Compound & Symmetry & Case & Method & Result \\
\hline
La2IrGe3 & P6/mmm & Ba substituting for La (next to 12 Ge), 1 in 8 & DFT-r2SCAN & lattice parameter a 8.584 Å; lattice parameter c 4.413 Å; mean distance between the dopant and its 12 nearest neighbours 3.390 Å; atomic volume change ΔΩ/Ω0 2.216 % \\
La₃P₂Pt₃ & - & (001)-oriented film, ~8 Å thick, indexed on the ordered crystal's axes & DFT-PBEsol & lattice parameter a 4.162 Å; b-axis lattice constant 10.96 Å; ⟨dNN⟩ 2.628 Å; thickness between the outermost atoms 5.632 Å \\